Calculated properties

Q: What does r2SCAN+rVV10 give for V_O at the 180° (010) DW in polar o-phase HfO$_2$ (Pca2_1) (tetragonal mode in phase across the wall, in-register polar layers, +2 charge state, defect position (0.25, 0.75, 0.25) in nonpolar parent cell units, O site of coordination number 3, one defect every 53 Å² of wall) (remark: not checked against measurements; the wall slides freely from some places; the wall is held partway through a step, so it depends on the defects' spacing; uncorrected for its images' field, which can attract the wall)?
A: The defect–domain-wall binding energy (positive = attractive) is 0.592 eV.

Task: estimate the LDA on r2SCAN+rVV10 geometries result for substitutional Al on the Hf site with a paired O vacancy at the 180° domain boundary on the (110) plane in polar Pca2₁ Hf$_{0.5}$Zr$_{0.5}$O$_2$ (tetragonal distortion pattern reversed, polar layers aligned, cation layers alternating along c, charge state +1, defect pair at (0, 0, 0) and (0.25, -0.25, 0.25) in the nonpolar parent cell, 3-fold coordinated O site, wall area 74 Å² per pair) (remark: not checked against measurements; uncorrected for its images' field, which can attract the wall).
Answer: defect–domain-wall binding energy (positive = attractive) 0.564 eV and absolute difference in defect energy between the two domains 0.000 eV

Task: estimate the PBEsol on r2SCAN+rVV10 geometries result for Sc on the Al site at the 180° domain boundary on the (10$\bar{1}$0) plane in wurtzite AlN (IDB* boundary (zigzag), defect carrying charge 0, sheet density of one defect per 93 Å²) (remark: not checked against measurements).
Answer: defect–domain-wall binding energy (positive = attractive) 0.086 eV and absolute difference in defect energy between the two domains 0.000 eV

Q: What does r2SCAN+rVV10 give for Mg on the Al site at the 180° domain boundary on the (21$\bar{3}$0) plane in wurtzite AlN (kinked IDB*, kink spacing 2½ cells, migrating by kink motion, charge state -1, one defect per 123 Å² of wall) (remark: not checked against measurements; uncorrected for its images' field, which can attract the wall)?
A: The defect–domain-wall binding energy (positive = attractive) is 0.070 eV and the absolute difference in defect energy between the two domains is 0.000 eV.

Q: What does HSE06 on r2SCAN+rVV10 geometries give for Fe in place of Ti paired with a vacancy of O at the head-to-tail 90° domain wall on (101) in tetragonal PbTiO3 (charge +1, defect at (0.5, 0.5, 0.5) and (0, 0.5, 0.5) of the non-polar parent's cell, one defect per 89 Å² of wall) (remark: not checked against measurements; the periodic cell distorts the wall's potential step; uncorrected for its images' field, which can attract the wall)?
A: The defect–domain-wall binding energy (positive = attractive) is 0.171 eV and the absolute difference in defect energy between the two domains is 0.159 eV.

Q: What does r2SCAN on r2SCAN+rVV10 geometries give for Hf on the Al site at the 180° domain boundary on the (21$\bar{3}$0) plane in wurtzite AlN (kinked IDB*, kink spacing 2½ cells, migrating by kink motion, charge state +1, one defect per 123 Å² of wall) (remark: not checked against measurements; uncorrected for its images' field, which can attract the wall)?
A: The defect–domain-wall binding energy (positive = attractive) is 0.031 eV and the absolute difference in defect energy between the two domains is 0.000 eV.

Q: What does r2SCAN+rVV10 give for Sr in place of Hf at the 180° domain wall on (100) in polar orthorhombic (Pca21) HfO2 (with the tetragonal pattern kept and the polar layers in register, charge -2, defect at (0, 0, 0) of the non-polar parent's cell, one defect per 51 Å² of wall) (remark: not checked against measurements; the fixed cell favours places midway through a step; uncorrected for its images' field, which can attract the wall)?
A: The defect–domain-wall binding energy (positive = attractive) is 0.182 eV.

Task: estimate the PBEsol on r2SCAN+rVV10 geometries result for N_O at the 180° domain wall parallel to (100) in the tetragonal phase of PbTiO$_3$ (a and b constrained to SrTiO$_3$ substrate values, total defect charge q = -1, defect at x, y, z = (0, 0.5, 0.5) in the non-polar parent phase cell, one per 65 Å² of wall area) (remark: not checked against measurements; uncorrected for its images' field, which can attract the wall).
Answer: defect–domain-wall binding energy (positive = attractive) 0.040 eV and absolute difference in defect energy between the two domains 0.001 eV